YReCo intermetallic (Imma), (001) surface
functional: r2SCAN meta-GGA
work function φ: 3.36 eV

monoclinic MoO2 (P21/c), (11-1) surface
functional: r2SCAN meta-GGA
work function φ: 4.22 eV
measured: MoO2 (P21/c): work function 5.9 eV (photoemission spectroscopy)

Zr₂SiN₄ (Fd3̄m), (100) surface
functional: r2SCAN meta-GGA
work function φ: 4.67 eV

YNiSi2 (Cmcm), (100) surface, no spin
functional: r2SCAN meta-GGA
work function φ: 4.20 eV

Pd6Zn7 (Immm), (001) surface
functional: r2SCAN meta-GGA
work function φ: 3.34 eV

ScTi2B6 (P6/mmm), (11-26) surface
functional: r2SCAN meta-GGA
work function φ: 4.05 eV

Co₂AlGe₂ (cobalt aluminum germanide) (P3̄m1), (112̄0) surface, no spin
functional: r2SCAN meta-GGA
work function φ: 4.80 eV

Pt₆SbAsTe₂ (P2₁/m), (001) surface
functional: r2SCAN+D4
work function φ: 4.50 eV